DFT results

Nb3Pd4Si4 [Immm] (on the lattice of Zr3Pd4Si4) was studied in DFT-PBEsol, where its density of states within about 0.4 eV of the Fermi level equals 0.609 states/eV per atom. Within optB86b-vdW, GaAlNp [P6/mmm] (+2.4% equibiaxial strain in (0001)) is found to have a density of states within about 0.4 eV of the Fermi level of 1.540 states/eV per atom, a spin polarisation near the Fermi level of 33.52 % and a largest spin moment on one atom of 3.656 μB. NiCoCr₆Nb₂Zr₂ [P2/m] was studied in DFT-r2SCAN, where its density of states within about 0.4 eV of the Fermi level equals 1.200 states/eV per atom. SnAlAg₆Mg₈ [I4/mmm] was studied in DFT (LDA), where its density of states within about 0.4 eV of the Fermi level equals 0.312 states/eV per atom. Within optB88-vdW, FeCd₂O₃Cl [P4/nmm] is found to have a density of states within about 0.4 eV of the Fermi level of 0.382 states/eV per atom, a spin polarisation near the Fermi level of -64.15 % and a largest spin moment on one atom of 3.499 μB. Co3Al5 [Cmmm] was studied in BEEF-vdW, where its density of states within about 0.4 eV of the Fermi level equals 0.517 states/eV per atom. Within DFT (LDA), FePO [P2₁/c] is found to have a density of states within about 0.4 eV of the Fermi level of 0.845 states/eV per atom, a spin polarisation near the Fermi level of -90.55 % and a largest spin moment on one atom of 1.029 μB. Within DFT (LDA), RhZrP [Pnma] is found to have a density of states within about 0.4 eV of the Fermi level of 0.275 states/eV per atom. W₃NbSe₆Te₂ [P6̄m2] (+1.6% [11̄00] uniaxial strain) was studied in mBEEF, where its density of states within about 0.4 eV of the Fermi level equals 0.240 states/eV per atom. alpha-zirconium monosilicide [Pnma] was studied in r²SCAN-L, where its density of states within about 0.4 eV of the Fermi level equals 0.300 states/eV per atom. Within DFT-HSE06, Pd₈SbP₂ [C2/m] (+0.75% equibiaxial strain in (100)) is found to have a density of states within about 0.4 eV of the Fermi level of 0.299 states/eV per atom. V₂Ba₃O₃S₄ [P6₃] was studied in DFT-PBEsol, where its density of states within about 0.4 eV of the Fermi level equals 0.269 states/eV per atom, its spin polarisation near the Fermi level equals 70.79 % and its largest spin moment on one atom equals 1.536 μB. Within DFT-PBEsol, Sn₂AsTeSe₃ [C2] (in the unit cell of Sn₂SbTeSe₃) is found to have a density of states within about 0.4 eV of the Fermi level of 0.340 states/eV per atom. MoCoPt2 [Pmm2] (spins up-up-down-down) was studied in HISS, where its density of states within about 0.4 eV of the Fermi level equals 0.372 states/eV per atom and its largest spin moment on one atom equals 2.460 μB. Within DFT-HSE06, Ba3Au2Zn2P4 [P-3m1] (-1% biaxial strain in the (0001) plane) is found to have a density of states within about 0.4 eV of the Fermi level of 0.104 states/eV per atom. ordered Ta₀.₅Nb₀.₅C [Cm] was studied in DFT-PBEsol, where its density of states within about 0.4 eV of the Fermi level equals 0.330 states/eV per atom. Within DFT-HSE06, LiCa5Hg5Sn [Imm2] is found to have a density of states within about 0.4 eV of the Fermi level of 0.428 states/eV per atom. Within HISS, AlIr₆Cd₅ [Immm] is found to have a density of states within about 0.4 eV of the Fermi level of 0.341 states/eV per atom. Al₇Mo₆ [R3̄m] (+1% [0001] uniaxial strain) was studied in DFT-PBEsol, where its density of states within about 0.4 eV of the Fermi level equals 0.574 states/eV per atom, its energy relative to the unstrained cell equals 1.466 meV/atom and its uniaxial stress, positive in tension equals 3.206 GPa. In₃N₂Sb [P31m] (+1% [0001] uniaxial strain) was studied in DFT-r2SCAN, where its density of states within about 0.4 eV of the Fermi level equals 0.202 states/eV per atom, its energy relative to the unstrained cell equals 0.872 meV/atom and its uniaxial stress, positive in tension equals 1.266 GPa. Within DFT-HSE06, Sc4AsTeSeS [Imma] (Imma order with 100% unlike pairs) is found to have a density of states within about 0.4 eV of the Fermi level of 0.352 states/eV per atom. Within DFT-r2SCAN, GaIn₅NAs₅ [Cm] (pressure: 2 GPa) is found to have a density of states within about 0.4 eV of the Fermi level of 0.093 states/eV per atom. PtMn₅ [Cmmm] (sheared by +1.12% between the [001] and [100] axes) was studied in DFT-r2SCAN, where its density of states within about 0.4 eV of the Fermi level equals 0.795 states/eV per atom and its largest spin moment on one atom equals 3.273 μB. ZnAg₂O₄ [Fd3̄m] was studied in DFT (LDA) (remark: doubtful: a missing or small moment may come from starting with too little spin, or none), where its density of states within about 0.4 eV of the Fermi level equals 1.032 states/eV per atom. Zn2HgO3 [C2/m] was studied in DFT-PBEsol, where its density of states within about 0.4 eV of the Fermi level equals 0.180 states/eV per atom. Within MS2, RhCo₂Nb₃ [Cm] is found to have a density of states within about 0.4 eV of the Fermi level of 1.029 states/eV per atom. NbHfS₄ [P3̄m1] was studied in rVV10, where its density of states within about 0.4 eV of the Fermi level equals 0.378 states/eV per atom. Ca8Mg5Zn [Cmmm] (at 1 GPa) was studied in DFT (LDA), where its density of states within about 0.4 eV of the Fermi level equals 0.792 states/eV per atom. Within rev-vdW-DF2, PtMo₂TaSe₈ [P2/m] is found to have a density of states within about 0.4 eV of the Fermi level of 0.609 states/eV per atom. Al₂CuCoRu₂Ti₂ [P4̄m2] (33% unlike-species pairs, P4̄m2 ordering) was studied in BLYP, where its density of states within about 0.4 eV of the Fermi level equals 0.413 states/eV per atom. manganese arsenide [Pnma] was studied in DFT-PBEsol, where its density of states within about 0.4 eV of the Fermi level equals 0.646 states/eV per atom, its spin polarisation near the Fermi level equals -41.95 % and its largest spin moment on one atom equals 1.705 μB. Measurements on MnAs (NiAs type, P63/mmc) find an ordered moment of 3.4 μB (for Mn). Pd₉FeTi₂ [P4/mmm] (sheared by +3% between the [001] and [100] axes) was studied in DFT-r2SCAN, where its density of states within about 0.4 eV of the Fermi level equals 0.477 states/eV per atom, its spin polarisation near the Fermi level equals -18.88 % and its largest spin moment on one atom equals 3.565 μB.